Task: estimate the DFT-PBE result for orthorhombic MgSnO2 (Imma).
Answer: calculated band gap 1.83 eV

Q: What does SevenNet-l3i5 (machine-learned potential) give for orthorhombic TiTaW (Imma)?
A: The Voigt–Reuss–Hill shear modulus is 54.08 GPa and the Young's modulus (Voigt–Reuss–Hill average) is 147.8 GPa.

Q: What does DFT-PBEsol give for monoclinic Cu2Sc2S3Se (C2) (-2% uniaxial strain along [100]) (remark: doubtful)?
A: The average lateral strain is 0.970 %.

Q: What does DFT (LDA) give for Ti2Ag (I4/mmm) (+1.5% uniaxial strain along [110])?
A: The a-axis lattice constant is 2.869 Å, the length of lattice vector c is 11.71 Å, the crystallographic density D_x is 7.015 g cm⁻³, the mean nearest-neighbor separation is 2.764 Å, the shortest Ti nearest-neighbour distance is 2.726 Å and the longest center-to-vertex distance in the Ti coordination polyhedron is 2.869 Å.
When unstrained Ti2Ag (MoSi2 type (C11b), I4/mmm) is measured, a = 2.96, c = 11.85 Å (converted to the accepted unit cell).

Task: estimate the DFT-r2SCAN result for cubic Li6MnCl8 (Fm-3m).
Answer: largest local magnetic moment (spin contribution) 4.511 μB

Task: estimate the DFT-r2SCAN result for a sheet of SnPt2S2Te3Se (-2.4% uniaxial strain along a shortest lattice vector).
Answer: in-plane transverse strain 0.600 %

Task: estimate the DFT-PBEsol result for hexagonal Pb3SeTe2 (P-6m2).
Answer: a-axis lattice constant 4.387 Å, length of lattice vector c 11.52 Å, crystallographic density D_x 8.270 g cm⁻³ and mean nearest-neighbor separation 3.156 Å

Task: estimate the MACE-MPA-0 (machine-learned potential) result for Ta5W5N12 (P321).
Answer: volume per atom 10.8 A^3/atom

Q: What does DFT-r2SCAN give for a 2D slab of ordered MoS0.5Se1.5 (+1% uniaxial strain along a shortest lattice vector) (remark: doubtful)?
A: The electron affinity (EA) is 3.97 eV.

Task: estimate the DFT-PBEsol result for a sheet of ZrSnSe3Te.
Answer: a-axis lattice constant 3.736 Å, cell parameter along the b axis 6.832 Å, mean nearest-neighbor separation 2.689 Å, geometric thickness (center to center of the outermost atoms) 3.477 Å, shortest Sn nearest-neighbour distance 2.713 Å and longest center-to-vertex distance in the Sn coordination polyhedron 2.953 Å

Q: What does DFT-PBE give for Sn15C (Amm2)?
A: The N(E) within ~0.4 eV of E_F is 0.194 states/eV per atom.

Q: What does LAK give for tetragonal ordered AlP0.8As0.2 (I-4m2)?
A: The calculated band gap is 2.27 eV.